Calculated properties

[GGA-PBEsol] hydroxylated α-Al2O3(0001), with 15.3 bridging OH per nm², band of the symmetric Si-O stretch of O bonded to C and Si (mixed with the skeletal bend at Si bonded to C and three O; the higher in wavenumber of 2 such; one mode per cell) at the reacting site after the step O-H* + SiPh(OMe)3 → O-SiPh(OMe)2* + MeOH, 1.4 nm² cell (remark: the product may have lower forms): average length of the stretching bonds = 1.665 angstrom
[r²SCAN+rVV10] β-Si3N4(0001) with surface densities of 6.0 nm⁻² for NH2 and 6.0 nm⁻² for NH, band of the Si-N stretch of NH bonded to Ru and Si (one mode per cell) at the reacting site after the step N-H* + Ru(EtCp)(dmpd) → N-Ru(EtCp)* + Hdmpd (dmpd = 2,4-dimethylpentadienyl), computational cell 1.5 nm² in area (remark: the product may have lower forms): average length of the stretching bonds = 1.702 angstrom, Cartesian force constant of the bonded pair projected onto the bond axis = 22.0 eV/Å², contribution of the assigned motion to the band = 56 %
[GGA-PBEsol] Ge(111) slab with a single H atom adsorbed on every top-layer atom, band of the Ge-H stretch of GeH bonded to three Ge (4 modes per cell) at the reacting site after the step Ge-H* + Hf(NMe2)4 → Ge-Hf(NMe2)3* + HNMe2, computational cell 1.2 nm² in area (remark: the product may have lower forms): average length of the stretching bonds = 1.557 angstrom
[rev-vdW-DF2] clean Si(001)-(2×1) surface, band of the Sn-H stretch of SnH3 bonded to Ge (one mode per cell) at the reacting site after the step SnH4(g) → SnH3* + H* (at neighbouring atoms of two dimers in one row (bare Ge and bare Ge)), computational cell 2.4 nm² in area (remark: the product may have lower forms): average length of the stretching bonds = 1.723 angstrom
[rev-vdW-DF2] bare a-InGaZnO4, band of the Al-O stretch of O bonded to Al and three Zn (mixed with the motion of the slab's own bonds; one mode per cell) at the reacting site before the step AlMe2* → AlMe* + Me* (earlier: AlMe3 monomer dissociates at its bond to Me), computational cell 1.2 nm² in area (remark: one small patch, and a learned potential made the glass): average length of the stretching bonds = 1.883 angstrom
[rev-vdW-DF2] amorphous SiO2 with 4.1 OH per nm², band of the antisymmetric Si-O stretch of OH bonded to Si (one mode per cell) at the reacting site before the step (O)2Hf(NEtMe)2* + H2O → (O)2Hf(NEtMe)(OH)* + HNEtMe (earlier: Hf(NEtMe)4 binds at O-H and loses NEtMe as HNEtMe, then the grafted group loses NEtMe as HNEtMe to another O-H), 1.5 nm² cell (remark: one small patch, and a learned potential made the glass): average length of the stretching bonds = 1.618 angstrom
[rev-vdW-DF2] Ru(0001) with 0.25 ML of O in hcp hollows, (2×2), band of the symmetric C-H stretch of CH3 bonded to In (2 modes per cell) at the reacting site after the step InMe3 → InMe2* + Me*, computational cell 1.0 nm² in area (remark: the product may have lower forms): average length of the stretching bonds = 1.100 angstrom
[r²SCAN+rVV10] clean (111) surface of iridium, band of the antisymmetric Mo-F stretch of F bonded to Ir and Mo (one mode per cell) at the reacting site after the step MoF6 → MoF5* + F*, computational cell 1.0 nm² in area (remark: the product may have lower forms): average length of the stretching bonds = 2.141 angstrom, Cartesian force constant of the bonded pair projected onto the bond axis = 1.8 eV/Å²
[rev-vdW-DF2] zinc-blende ZnS(110), with one H2S for each top Zn, a third of them split into SH and H, band of the symmetric Hf-Cl stretch of Cl bonded to Hf (mixed with the Zn-S stretch of SH bonded to Hf and Zn; one mode per cell) at the reacting site after the step S-H* + HfCl4 → S-HfCl3* + HCl, 1.2 nm² cell (remark: the product may have lower forms): average length of the stretching bonds = 2.362 angstrom
[rev-vdW-DF2] fluorinated wurtzite ZnO(0001), with 5.6 bridging F per nm², band of the symmetric Zn-F stretch of F bonded to three Zn (6 modes per cell), computational cell 1.1 nm² in area (remark: the slab has an unscreened polarization field): average length of the stretching bonds = 2.122 angstrom
[rev-vdW-DF2] clean (0001) surface of cobalt, band of the antisymmetric Co-O stretch of O bonded to three Co (2 modes per cell) at the reacting site after the step MoO2Cl2 → MoOCl2* + O*, computational cell 0.8 nm² in area (remark: the product may have lower forms): average length of the stretching bonds = 1.852 angstrom
[r²SCAN+rVV10] (10-10) face of GaN whose topmost Ga atoms each carry one NH2 and whose topmost N atoms each carry one H, band of the antisymmetric N-H stretch of weakly hydrogen-bonded NH2 bonded to Ga (4 modes per cell) at the reacting site before the step N-H* + HfCl4 → N-HfCl3* + HCl, computational cell 1.0 nm² in area: average length of the stretching bonds = 1.017 angstrom, Cartesian force constant of the bonded pair projected onto the bond axis = 40.3 eV/Å²
[GGA-PBEsol] hydroxylated bixbyite In2O3(111), with 3.4 bridging OH per nm², band of the O-H stretch of hydrogen-bonded OH bonded to three In (one mode per cell) at the reacting site after the step O-H* + HfCl4 → O-HfCl3* + HCl, 1.8 nm² cell (remark: the product may have lower forms): average length of the stretching bonds = 0.994 angstrom
[GGA-PBEsol] clean rutile SnO2(110), band of the Hf-Cl stretch of Cl bonded to Hf (one mode per cell) at the reacting site after the step HfCl4 → HfCl3* + Cl*, computational cell 1.3 nm² in area (remark: the product may have lower forms): average length of the stretching bonds = 2.303 angstrom
[GGA-PBEsol] bare W(110), band of the symmetric C-H stretch of CH2 bonded to C and S (one mode per cell) at the reacting site after the step EtSH → SEt* + H* (EtSH dissociates at a bond to H), 1.1 nm² cell (remark: the product may have lower forms): average length of the stretching bonds = 1.103 angstrom
[GGA-PBEsol] clean (111) surface of rhodium, band of the symmetric Rh-O stretch of O bonded to C and three Rh (mixed with the motion of the slab's own bonds; skeletal bend at Rh bonded to O and 9 Rh; one mode per cell) at the reacting site before the step OMe* → O* + CH3* (earlier: OMe is adsorbed alone), computational cell 1.0 nm² in area: average length of the stretching bonds = 2.117 angstrom